First-principles data

Within DFT-HSE06, an O vacancy near the interface of the (001) face of monoclinic HfO₂ on amorphous SiO₂ (depth 3.5 Å into m-HfO₂ measured from interface 2, 3 Hf neighbours) (remark: one site in one model; a nearby site is lower; a lower state of another sort isn't counted; this method missed its lab check) is found to have a vertical level above valence band of monoclinic HfO2 (charge +1 to 0) of 5.12 eV, a relaxation energy after the vertical transition (charge +1 to 0) of 1.07 eV, a vertical level above valence band of monoclinic HfO2 (charge 0 to +1) of 2.90 eV, a relaxation energy after the vertical transition (charge 0 to +1) of 1.16 eV and a mass-weighted displacement ΔQ between the charge states (+1/0) of 4.1 amu^½ Å.